DFT results

According to PBEsol, silica [P3121, #152] (α-quartz type, relaxed shear deformation along [-12-10] on (10-11)) (remark: the same calculation in r2SCAN missed its lab check; the functionals may not fail in the same way; the indices depend on the axes' setting, which may be turned 180° about c from the usual one) has a theoretical shear strength at the first true-stress peak of 17.5 GPa.

According to LAK ΔSCF on r2SCAN geometries, a Zn atom (neighbours O at 1.84, 1.87 and 1.94 Å; nearest metal Ga at 2.71 Å; 2.36 Å from the defect) at an O vacancy (charge +2; the missing O was bonded to 1 In, 1 Ga and 1 Zn; nearest metals In at 2.3 Å, Zn at 2.4 Å, Ga at 2.7 Å, Zn at 2.9 Å and Zn at 3.5 Å) in underdense amorphous InGaZnO4 of density 4.75 g/cm³ (remark: not checked against measurements; a learned potential made the glass; includes a lasting rearrangement of the glass; without the cell's charged background, about 0.2 eV higher per unit of positive charge) has a zinc 2p core-level binding energy minus its mean value in the film without defects of 0.64 eV.

According to scalar-relativistic r2SCAN, a two-atom system of uncharged Br and Xe in free space (lowest unrestricted SCF solution located) has a spin-squared expectation value ⟨S²⟩ at 0.3 Å of 3.76, a spin-squared expectation value ⟨S²⟩ at 0.35 Å of 0.76, a spin-squared expectation value ⟨S²⟩ at 0.4 Å of 0.75, a spin-squared expectation value ⟨S²⟩ at 0.45 Å of 0.75, a spin-squared expectation value ⟨S²⟩ at 0.5 Å of 15.75 and a spin-squared expectation value ⟨S²⟩ at 0.6 Å of 8.76.

According to B2GP-PLYP-D3(BJ)//ωB97X-D3(BJ), the gas-phase dissociative electron attachment e⁻ + Cu(acac)(SMe2) → Cu(acac)⁻ + Me2S (acac: acetylacetonato) (remark: not checked against measurements) has a thermochemical threshold E_th(0 K) of 1.12 eV.

According to HSE06, fluorine incorporated in place of oxygen in an amorphous oxide of In, Ga and Zn in the atomic ratio 1:1:4 (O site, original bond lengths 1.82 Å (Ga), 1.89 Å (Zn), 1.92 Å (Zn)) (remark: a learned potential made the glass; not checked against measurements; one site in one model) has a reaction energy for filling the oxygen vacancy with ½F2 (charge state 0 → +1, Fermi level at the CBM, negative if favorable) of -4.34 eV and a reaction energy for filling the oxygen vacancy with ½F2 (charge state +2 → +1, Fermi level at the CBM, negative if favorable) of -5.00 eV.

At the ωB97M-V/SMD//B3LYP-D4 level, aqueous SiF3-OGe(OH)3 (before any attack on the bond shown by the dash) shows a Wiberg bond order between the central Si and the leaving O of 0.82, an IAO partial charge of the central Si of 2.15 e, a charge of the departing O atom in the intrinsic atomic orbital basis of -0.99 e, an E_HOMO of -11.850 eV and a LUMO energy (may be a diffuse state) of 0.317 eV.

According to r2SCAN on HSE06 geometries, a F–Mg defect pair (FO–MgIn) in c-indium(III) oxide (charge +1, spin 1/2, on the In site with 6 O at a mean 2.18 Å, about C1 symmetry, nucleus: In with 5 O at 2.08 to 2.19 Å, 2.57 Å from the atom with the most spin) has a NQCC of ¹¹⁵In of 125 MHz and a Voronoi atomic spin population ρ of -0.006 electrons.

According to r2SCAN, an ordered alloy with Ge substituting for 1 of 32 Si atoms in silicon [Fd-3m, #227] (I-43m Si31Ge cell, zero net charge, (111)[11-2] shear deformation with all other strains free to relax) has a strain energy at 35% shear strain of 294.7 meV/atom, a strain energy at 38.5% shear strain of 337.2 meV/atom and a strain energy at 42% shear strain of 379.5 meV/atom.

At the r2SCAN-D4//ωB97X-D3(BJ) level, the gas-phase dissociative ionization e⁻ + TMDSO → CH3SiH(O)CH3⁺ (rearranged) + SiHMe2 + 2 e⁻ (parent molecule: 1,1,3,3-tetramethyldisiloxane) (remark: not checked against measurements) shows a thermochemical threshold E_th(0 K) of 10.71 eV.

According to CCSD(T)//ωB97X-D3(BJ), the gas-phase ion-pair formation e⁻ + MoOCl(NMe2) → MoCl(NMe2)⁺ + O⁻ + e⁻ (remark: not checked against measurements; some of this molecule's thresholds have a large triples correction; a ground state's spin is unsure) has a thermochemical threshold E_th(0 K) of 12.11 eV.

According to HSE06, interstitial B in 4H-SiC [P63mc] (remark: a lower state may be missing; this method missed its lab check on levels) has a zero-phonon line (ZPL) for electron capture at q = +2 of 1.69 eV, an E_rel (e⁻ capture at q = +2) of 0.46 eV, a mean phonon energy E_ph for capture of an electron by the +2 charge state of 73 meV, a lower bound to the Huang-Rhys S factor for electron capture at a centre in charge state +2 of 6.3, a classical barrier for nonradiative electron capture in the +2 charge state of 0.84 eV and a peak photon energy emitted if electron capture by the +2 charge state is radiative of 1.24 eV.

At the harmonic transition-state theory on rev-vdW-DF2 level, the reaction CNH* → NH* + C* on Si-terminated NbSi2(10-12) (remark: this method missed its lab check on barriers) shows a log10 k_fwd (s⁻¹) at 200 °C of 0.2, a log10 k_fwd (s⁻¹) at 300 °C of 2.6 and a log10 k_fwd (s⁻¹) at 400 °C of 4.2.